Calculated properties

Calculations on As1 Br6 Cu1 Fr2 (No. 225) with HSE06 yield a calculated electronic band gap of 1.02 eV.
Calculations on B2 Cr1 Ti1 (No. 38) with r²SCAN yield a nearest-neighbour spacing d(B–B) of 1.77 Å, a minimum Cr–B interatomic distance of 2.21 Å and a minimum Ti–B interatomic distance of 2.27 Å.
Calculations on Ba1 Pt2 Sn1 (No. 62) with r²SCAN yield a ⟨q_Bader⟩(Ba) of 1.34 e, a ⟨q_Bader⟩(Pt) of -1.04 e and a ⟨q_Bader⟩(Sn) of 0.73 e.
With r2SCAN+rVV10, we obtain for As1 Cu1 O3 (No. 51) a Cu 3d PDOS at E_F (states/eV/Cu atom) of 0.17, an As 4s PDOS at E_F (states/eV/As atom) of 0.013, an As 4p PDOS at E_F (states/eV/As atom) of 0.013 and an O 2p PDOS at E_F (states/eV/O atom) of 0.024.
Calculations on Fe4 Ga9 Sc11 (No. 65) with r²SCAN yield a minimum Sc–Fe interatomic distance of 2.62 Å, a minimum Fe–Ga interatomic distance of 2.64 Å and a minimum Sc–Ga interatomic distance of 2.83 Å.
Calculations on Ba1 F4 O1 V1 (No. 43) with r2SCAN+U yield a magnitude of e²qQ/h at the V site of 7.09 MHz, a highest NQR transition frequency for V of 1.48 MHz, a principal component of the electric field gradient at the oxygen site of -2.07 ×10²¹ V/m², an EFG asymmetry (O) of 0.41, a magnitude of e²qQ/h at the O site of 1.28 MHz and a highest NQR transition frequency for O of 0.374 MHz.
Calculations on Br6 K1 Tl1 Zr1 (No. 163) with r2SCAN+rVV10 yield a 3p orbital population per K atom (occupied states) of 6.0, a VBM-referenced center of mass of the occupied K 3p partial DOS of -12.20 eV, a 6s orbital population per Tl atom (occupied states) of 2.0, a VBM-referenced center of mass of the occupied Tl 6s partial DOS of -3.02 eV, a 6p orbital population per Tl atom (occupied states) of 0.8 and a 4d orbital population per Zr atom (occupied states) of 2.5.
Calculations on Mn1 S4 Ti2 (No. 160) with HSE06 yield a calculated smallest direct gap of 1.19 eV.